{"formula": "CaScCu2Ge2", "sg": "P-3m1", "xc": "DFT (PBEsol)", "bulk modulus [GPa]": 79}
{"formula": "Ti5Ga", "sg": "Cmmm", "case": "+3% uniaxial strain along [001], other dimensions held", "xc": "DFT (r2SCAN)", "lowest optical phonon at the zone centre (negative if imaginary) [cm⁻¹]": 158.4}